DFT results

Within MS-B86bl, Y4As2PSb (space group Cmmm) (remark: doubtful: it includes the strain energy of another functional's geometry) is found to have a mixing energy relative to Y4As3Sb and Y4P3Sb in the Cmmm structure of -7.832 meV/atom.